[DFT (r2SCAN)] Y4Hf3ZrPb4 in C2/m (remark: without LO-TO splitting): highest zone-center phonon frequency = 166 cm-1